Computed values

Q: What does HSE give for O-site N in amorphous In-Ga mixed oxide ([In]:[Ga] = 3:1) (O site whose first shell was In at 2.13, 2.21, 2.31 and 2.64 Å, electron chemical potential at the CBM, atomic chemical potentials set by ½N2 and ½O2) (remark: a learned potential made the glass; not checked against measurements, and a related check on crystals missed; a single hole may be bound too weakly; one site in one model)?
A: The E^f (q = 0) is 4.60 eV.

Q: What does HISS give for self-trapped holes (a peroxide at charge +2) in amorphous In-Ga-Zn oxide (In:Ga:Zn = 2:3:1) (on atoms within a few Å of an O site at the top of the valence band, originally bonded to Ga at 1.79 Å, In at 2.06 Å, Fermi level at the conduction band minimum, against the perfect film) (remark: a learned potential made the glass; not checked against measurements, and a related check on crystals missed; one site in one model)?
A: The E^f (q = +2) is 3.75 eV.

Q: What does r2SCAN+rVV10//rev-vdW-DF2 give for Ti(CH3NCH2)(N(CH3)2)2Cp adsorbed on Si-terminated C54-TiSi2(111) (remark: the same calculation in rev-vdW-DF2 missed its lab check)?
A: The reaction energy to form it from solid titanium and gaseous CH4, NH3 and H2 is 9.80 eV.

Task: estimate the optB88-vdW//rev-vdW-DF2 result for CH3CHC(CH)CHCHCH adsorbed on Si-terminated CoSi2(111) (remark: the same calculation in rev-vdW-DF2 missed its lab check).
Answer: formation energy with CH4(g) and H2(g) as reference states 6.80 eV

Task: estimate the RPBE//rev-vdW-DF2 result for SiClCH2CHCH2 on the Si-terminated (111) surface of NiSi2 (remark: the same calculation in rev-vdW-DF2 missed its lab check).
Answer: formation energy referenced to gas-phase CH4, SiH4, HCl and H2 2.36 eV

Q: What does optB88-vdW//rev-vdW-DF2 give for SiH2SiH2 on a NiSi(010) surface terminated by both Ni and Si atoms (indexed with b < a < c) (remark: the same calculation in rev-vdW-DF2 missed its lab check; some starts fell apart, so it may be short-lived)?
A: The formation energy with SiH4(g) and H2(g) as reference states is -1.34 eV.

Task: estimate the DD-PBE0 result for chlorine interstitial in melt-quenched amorphous InGaZnO4 (270 K/ps) (at a site where it rests at charge -1 as a chloride ion, with Cl bonded to Zn at 2.39 Å, In at 2.53 Å, Ga at 2.57 Å, Fermi level at the conduction band minimum, against ½Cl2) (remark: a learned potential made the glass; not checked against measurements; one site in one model; includes a lasting rearrangement of the glass).
Answer: E^f (q = -1) -1.56 eV

Task: estimate the r²SCAN result for near-interface oxygen vacancy in a-Hf0.5Zr0.5O2/a-SiO2 (5.6 Å into the a-Hf0.5Zr0.5O2 layer from interface 1, bonded to 3 Zr, EF at EV(a-Hf0.5Zr0.5O2), reference: O2 molecules) (remark: one site in one model; not converged with the cell's size; not checked against measurements).
Answer: defect formation energy E_f for q = -1 9.92 eV